{"formula": "ordered CdTe0.25Se0.25S0.5", "sg": "#121", "case": "vacant S site", "xc": "DD-RSH-CAM", "remark": "further charges may be stable", "transition level ε(0/+2) measured from the VBM [eV]": 1.48, "transition level ε(0/+2) measured down from the CBM [eV]": 0.55}
{"formula": "Bi3GaS6 (bismuth gallium sulfide)", "sg": "#36", "case": "S-site F, 8b (0.16, 0.03, 0.29)", "xc": "HSE", "transition level ε(−1/+1) measured from the VBM [eV]": 1.66, "transition level ε(−1/+1) measured down from the CBM [eV]": 0.48}
{"formula": "Sr2Mn2SnO8 (strontium manganese tin oxide)", "sg": "#12", "case": "(110) slab, terminated by O over O and Sr, from the bulk band edges", "xc": "r2SCAN+U", "E_vac − E_VBM [eV]": 5.33}
{"formula": "Cd2GeP4", "sg": "Pnma", "case": "C on P's site, site 8d at 0.04 0.52 0.67, in the growth that favours it most", "xc": "r2SCAN with HSE06 band edges", "formation energy (E_F = E_g/2) [eV]": 2.08}